DFT results

According to harmonic transition-state theory on RPBE//rev-vdW-DF2, the surface reaction MoF₅_ads → MoF₄_ads + F_ads on Mo(110) with 10.7 × 10¹⁴ cm⁻² of preadsorbed CO (slab area 1.12 × 10⁻¹⁴ cm² per cell) (remark: any barrier to entering the layer is left out; may be too fast, as any rise to the separated fragments isn't counted) has a log10 of the reaction probability per collision from the gas (300 °C, if the layer doesn't block it) of -15.2.

According to harmonic transition-state theory on rev-vdW-DF2, bond cleavage in H₂O₂* to yield OOH* and H* on Rh(111) with an acetylacetonate adlayer of 1.9 ligands nm⁻² (1.57 nm² cell, acac: acetylacetonate) (remark: this method missed its lab check on clean surfaces' barriers; any barrier to entering the layer is left out; only an estimate, as no saddle converged; may be too fast, as any rise to the separated fragments isn't counted; a reactant or product has no intact minimum; further bonds break past the saddle) has a log10 of the reaction probability per collision from the gas (300 °C, if the layer doesn't block it) of -0.4.